GFN1-xTB (tight binding) run on Pb2SeTe in R-3m, -1% biaxial strain in the (0001) plane (remark: without LO-TO splitting) finished: highest-frequency Γ mode without LO–TO splitting = 170 cm^-1
MACE-MPA-0+D3(BJ) (machine-learned potential) run on MgZn2Se3 in P3m1 (remark: without LO-TO splitting) finished: highest-frequency Γ mode without LO–TO splitting = 319 cm^-1